Calculated properties

crystal; system; functional; remark; result
clean TiN (100) facet; "reaction [C2H5S]* + Ru(tmm)(CO)3 → [C2H5S]Ru(tmm)(CO)2* + CO (Ru(tmm)(CO)3 = tricarbonyl(trimethylenemethane)ruthenium) at a full inhibitor layer of diethyl sulfide (bound by Et2S → C2H5S* + C2H5*; 2.2 per nm²), less one molecule per cell,, at a gas pressure of 10 Pa, in a 1.78 nm² simulation cell"; transition-state theory on r2SCAN+rVV10; "not checked against measurements; a spectator ligand has slipped on or left its metal; an unconfirmed saddle; the top may be a constrained point on the way into the layer; with estimated vibrations"; "log10 of the prefactor of the reaction from the adsorbed state in s⁻¹ (250 °C) 13.1; log10 of the rate constant of the reaction from the adsorbed state in s⁻¹ (250 °C) -2.8"
bare Ge(100), with buckled dimers (p(2×2)); reaction Si3H8 → SiH2(SiH3)* + SiH3*, 1.28 nm² cell, gas at 10 Pa; transition-state theory on r2SCAN+rVV10; "this method missed its lab check on sticking probabilities; a lower path may exist; with estimated vibrations"; "log10 of the prefactor of the reaction from the adsorbed state in s⁻¹ (250 °C) 13.2; log10 of the rate constant of the reaction from the adsorbed state in s⁻¹ (250 °C) 4.1"
bare Rh(111); "reaction Ru(EtCp)2 → Ru(EtCp)* + EtCp* (Ru(EtCp)2 = bis(ethylcyclopentadienyl)ruthenium) at a full inhibitor layer of (dimethylamino)trimethylsilane (bound by SiMe3(NMe2) → SiC5H14N* + ½ H2; 2.0 per nm²), less one molecule per cell,, 0.99 nm² cell, gas at 10 Pa"; transition-state theory on r2SCAN+rVV10; "not checked against measurements; crowded by its periodic images; from a constrained structure, not a true saddle; r2SCAN+rVV10's magnetism here may be an artefact; with estimated vibrations"; "log10 of the prefactor of the reaction from the adsorbed state in s⁻¹ (250 °C) 13.0; log10 of the rate constant of the reaction from the adsorbed state in s⁻¹ (250 °C) 1.6"
Cu (111), bare; "reaction Si(NCO)4 → Si(NCO)3* + NCO* at a full inhibitor layer of butanethiol (bound by BuSH → C4H9S* + ½ H2; 6.1 per nm²), at a gas pressure of 10 Pa, in a 1.48 nm² simulation cell"; transition-state theory on r2SCAN+rVV10; "not checked against measurements; from a constrained structure, not a true saddle; includes a rearrangement of the surface; the inhibitors move aside, over an unknown barrier; with estimated vibrations"; "log10 of the prefactor of the reaction from the adsorbed state in s⁻¹ (250 °C) 11.8; log10 of the rate constant of the reaction from the adsorbed state in s⁻¹ (250 °C) -43.6"
W (110), bare; "reaction Hf(NMe2)4 → Hf(NMe2)3* + NMe2* (Hf(NMe2)4 = tetrakis(dimethylamido)hafnium) at a full inhibitor layer of butanethiol (bound by BuSH → C4H9S* + ½ H2; 6.1 per nm²), at a gas pressure of 10 Pa, in a 1.48 nm² simulation cell"; transition-state theory on r2SCAN+rVV10; "not checked against measurements; from a constrained structure, not a true saddle; with estimated vibrations"; "log10 of the prefactor of the reaction from the adsorbed state in s⁻¹ (250 °C) 8.2; log10 of the rate constant of the reaction from the adsorbed state in s⁻¹ (250 °C) -76.0"
methyl-terminated amorphous SiO2 with residual OH (2.8 Si-CH3 and 1.4 OH per nm²), a model of SiOCH; "reaction O-[C3H9Si]* + Ir(MeCp)(chd) → O-Ir(chd)* + [C3H9Si]MeCp (Ir(MeCp)(chd) = (1,3-cyclohexadiene)(methylcyclopentadienyl)iridium) at a full inhibitor layer of (dimethylamino)trimethylsilane (bound by SiMe3(NMe2) + H* → SiC3H9* + C2H7N; 0.7 per nm²), at a gas pressure of 10 Pa, in a 1.45 nm² simulation cell"; transition-state theory on r2SCAN+rVV10; "not checked against measurements; a higher saddle may lie on the way; one patch of a glass that a learned potential made; the slab may have a lower form; with estimated vibrations"; "log10 of the prefactor of the reaction from the adsorbed state in s⁻¹ (250 °C) 13.2; log10 of the rate constant of the reaction from the adsorbed state in s⁻¹ (250 °C) -18.9"
bare Pt(111); "reaction [C6H15O3Si]* + MoO2Cl2 → Cl* + [C6H15O3Si]MoO2Cl* at a full inhibitor layer of trimethoxy(propyl)silane (bound by Si(nPr)(OMe)3 → SiC6H15O3* + ½ H2; 1.8 per nm²), 1.67 nm² cell, gas at 10 Pa"; transition-state theory on r2SCAN+rVV10; "not checked against measurements; from a constrained structure, not a true saddle; the top may be a constrained point on the way into the layer; with estimated vibrations"; log10 of the prefactor of the reaction from the adsorbed state in s⁻¹ (400 °C) 12.6
amorphous Al2O3 with 7.2 OH per nm²; "reaction O-[C4H11Si]* + MoO2Cl2 → O-MoOCl2(O[C4H11Si])* at a full inhibitor layer of butylsilane (bound by SiH3(nBu) + H* → SiC4H11* + H2; 2.7 per nm²), 1.11 nm² cell, gas at 10 Pa"; transition-state theory on r2SCAN+rVV10; "not checked against measurements; from a constrained structure, not a true saddle; one patch of a glass that a learned potential made; the slab has a lower form; with estimated vibrations"; "log10 of the prefactor of the reaction from the adsorbed state in s⁻¹ (400 °C) 13.2; log10 of the rate constant of the reaction from the adsorbed state in s⁻¹ (400 °C) 6.9"
Ru (0001), bare; "reaction [C5H14NSi]* + CoCp2 → C5H5* + [C5H14NSi]Co(C5H5)* (CoCp2 = bis(cyclopentadienyl)cobalt) at a full inhibitor layer of (dimethylamino)trimethylsilane (bound by SiMe3(NMe2) → SiC5H14N* + ½ H2; 1.9 per nm²), at a gas pressure of 10 Pa, in a 1.57 nm² simulation cell"; transition-state theory on r2SCAN+rVV10; "not checked against measurements; from a constrained structure, not a true saddle; its electronic state is in doubt; with estimated vibrations"; "log10 of the prefactor of the reaction from the adsorbed state in s⁻¹ (250 °C) 11.7; log10 of the rate constant of the reaction from the adsorbed state in s⁻¹ (250 °C) -23.3"
bare Mo(110); "reaction Ta(NtBu)(NMe2)3 → Ta(NtBu)(NMe2)2* + NMe2* (Ta(NtBu)(NMe2)3 = (tert-butylimido)tris(dimethylamido)tantalum) at a full inhibitor layer of butanethiol (bound by BuSH → C4H9S* + ½ H2; 5.9 per nm²), less one molecule per cell,, 1.54 nm² cell, gas at 10 Pa"; transition-state theory on r2SCAN+rVV10; "not checked against measurements; from a constrained structure, not a true saddle; its electronic state is in doubt; the inhibitors move aside, over an unknown barrier; with estimated vibrations"; "log10 of the prefactor of the reaction from the adsorbed state in s⁻¹ (250 °C) 9.7; log10 of the rate constant of the reaction from the adsorbed state in s⁻¹ (250 °C) -47.9"
a-HfO2 with an OH site density of 6.7 sites/nm²; "reaction [C4H9S]* + InMe3 → Me* + [C4H9S]InMe2 (InMe3 = trimethylindium) at a full inhibitor layer of butanethiol (bound by BuSH + OH* → C4H9S* + H2O; 3.3 per nm²), at a gas pressure of 10 Pa, in a 1.19 nm² simulation cell"; transition-state theory on r2SCAN+rVV10; "not checked against measurements; from a constrained structure, not a true saddle; one patch of a glass that a learned potential made; the products lie above the transition state; with estimated vibrations"; "log10 of the prefactor of the reaction from the adsorbed state in s⁻¹ (250 °C) 13.2; log10 of the rate constant of the reaction from the adsorbed state in s⁻¹ (250 °C) 4.8"
AlN(0001), with NH2 on three in four of the top Al atoms and NH3 on the rest, carrying the product of RuCpEt(CO)2 → Ru(C5H5)Et(CO)* + CO; reaction Ru(C5H5)Et(CO)* + H2 → RuHEt(CO)* + CpH, at a gas pressure of 10 Pa, in a 1.00 nm² simulation cell; transition-state theory on r2SCAN+rVV10; "not checked against measurements; the polar slab has an unscreened field; the precursor's own reaction is doubtful; with estimated vibrations"; "log10 of the prefactor of the reaction from the adsorbed state in s⁻¹ (250 °C) 10.3; log10 of the rate constant of the reaction from the adsorbed state in s⁻¹ (250 °C) 0.5"
Ru(0001) surface covered by disordered RuO2 with 3.8 OH/nm² (Ru native-oxide model); "reaction Ru(tmm)(CO)3 → Ru(tmm)(CO)2* + CO (Ru(tmm)(CO)3 = tricarbonyl(trimethylenemethane)ruthenium) at a full inhibitor layer of butanethiol (bound by BuSH + OH* → C4H9S* + H2O; 3.8 per nm²), at a gas pressure of 10 Pa, in a 1.57 nm² simulation cell"; transition-state theory on r2SCAN+rVV10; "not checked against measurements; a higher saddle may lie on the way; from a constrained structure, not a true saddle; one patch of a glass that a learned potential made; other bonds change too; the true top may be higher; with estimated vibrations"; log10 of the prefactor of the reaction from the adsorbed state in s⁻¹ (250 °C) 12.8
w-CoO(0001) with a bridging OH density of 5.7 × 10¹⁴ cm⁻² (Co native oxide model); "reaction MoO2Cl2 → MoO2Cl* + Cl* at a full inhibitor layer of 3-hexyne (bound by hexyne + H* → C6H11*; 2.8 per nm²), at a gas pressure of 10 Pa, in a 1.40 nm² simulation cell"; transition-state theory on r2SCAN+rVV10; "not checked against measurements; from a constrained structure, not a true saddle; the top may be a constrained point on the way into the layer; with estimated vibrations"; "log10 of the prefactor of the reaction from the adsorbed state in s⁻¹ (400 °C) 12.0; log10 of the rate constant of the reaction from the adsorbed state in s⁻¹ (400 °C) 2.5"
Si(100)-(2×1), with one NH2 and one H on each dimer, and every NH2 on the same side of the row; reaction Si-H* + MoOCl4 → Si-MoOCl3* + HCl, 1.18 nm² cell, gas at 10 Pa; transition-state theory on r2SCAN+rVV10; "this method missed its lab check on sticking probabilities; an electron probably moves on adsorption; with estimated vibrations"; "log10 of the prefactor of the reaction from the adsorbed state in s⁻¹ (250 °C) 11.7; log10 of the rate constant of the reaction from the adsorbed state in s⁻¹ (250 °C) 2.3"
Si0.5Ge0.5(100)-(2×1), with one H on each dimer atom; reaction Ge-H* + MoF6 → Ge-MoF5* + HF, 1.22 nm² cell, gas at 10 Pa; transition-state theory on r2SCAN+rVV10; "this method missed its lab check on sticking probabilities; a higher saddle may lie on the way; an electron probably moves on adsorption; one random arrangement of the alloy; the path was followed in a higher electronic state; with estimated vibrations"; "log10 of the prefactor of the reaction from the adsorbed state in s⁻¹ (250 °C) 11.0; log10 of the rate constant of the reaction from the adsorbed state in s⁻¹ (250 °C) -2.5"
F/NH-terminated amorphous Si3N4 (4.3 F nm⁻², 4.3 NH nm⁻²); "reaction Hf(NEtMe)4 → Hf(NEtMe)3* + NEtMe* (opening one of the surface's Si-N bonds; Hf(NEtMe)4 = tetrakis(ethylmethylamido)hafnium), at a gas pressure of 10 Pa, in a 1.16 nm² simulation cell"; transition-state theory on r2SCAN+rVV10; "this method missed its lab check on sticking probabilities; a higher saddle may lie on the way; a lower path may exist; crowded by its periodic images; its edge-sharing tetrahedra may be unusually reactive; one patch of a glass that a learned potential made; the slab has a lower form"; log10 of the prefactor of the reaction from the adsorbed state in s⁻¹ (250 °C) 12.4
Ir (111), bare; "reaction HfCl4 → HfCl3* + Cl* at a full inhibitor layer of (dimethylamino)trimethylsilane (bound by SiMe3(NMe2) → SiC5H14N* + ½ H2; 1.9 per nm²), at a gas pressure of 10 Pa, in a 1.59 nm² simulation cell"; transition-state theory on r2SCAN+rVV10; "not checked against measurements; a higher saddle may lie on the way; the inhibitors move aside, over an unknown barrier; with estimated vibrations"; log10 of the prefactor of the reaction from the adsorbed state in s⁻¹ (250 °C) 13.1
amorphous WO3 with 4.1 OH per nm² (a model of tungsten's native oxide); "reaction [C2H5O]* + MoCl5 → Cl* + [C2H5O]MoCl4 at a full inhibitor layer of ethanol (bound by EtOH + OH* → C2H5O* + H2O; 3.4 per nm²), less one molecule per cell,, 1.46 nm² cell, gas at 10 Pa"; transition-state theory on r2SCAN+rVV10; "not checked against measurements; a higher saddle may lie on the way; a lower path may exist; an unconfirmed saddle; one patch of a glass that a learned potential made; with estimated vibrations"; "log10 of the prefactor of the reaction from the adsorbed state in s⁻¹ (400 °C) 13.2; log10 of the rate constant of the reaction from the adsorbed state in s⁻¹ (400 °C) -1.4"